First-principles data

SrMg2Zn2O5 (C2/m) / DFT-r2SCAN (remark: doubtful) / hole mass (harmonic mean over directions) 1.090 m_e
Na2PdH6 (Fm-3m) / r²SCAN-L (remark: doubtful) / hole mass (harmonic mean over directions) 1.082 m_e
BaSrBiAt (R3m) / rMS-RPBEl / hole mass (harmonic mean over directions) 0.447 m_e
SrLa2S2F4 (I4/mmm) / DFT-PBEsol / hole mass (harmonic mean over directions) 0.626 m_e / shear modulus (Hill average) 46.85 GPa / Young's modulus (Hill average) 120.3 GPa / elastic constant C11 157.1 GPa / elastic constant C12 58.52 GPa
Cu2SiSSe2 (Cmc2_1) / MS-PBEl / hole mass (harmonic mean over directions) 0.707 m_e
ZrSnSiGeO8 (I-4m2) / TASK / hole mass (harmonic mean over directions) 2.597 m_e
ordered FrLiZn0.5Hg0.5Se2 (C222) / DFT-PBEsol / hole mass (harmonic mean over directions) 0.392 m_e / shear modulus (Hill average) 17.18 GPa / Young's modulus (Hill average) 42.55 GPa / highest zone-centre vibration of the computed cell 344.6 cm⁻¹ / energy of mixing from FrLiHgSe2 and FrLiZnSe2 in the I-4m2 structure -5.926 meV/atom / Poisson's ratio (Hill average) 0.238
CsLi2Sb (Pmmn) / DFT-r2SCAN (remark: doubtful) / hole mass (harmonic mean over directions) 0.401 m_e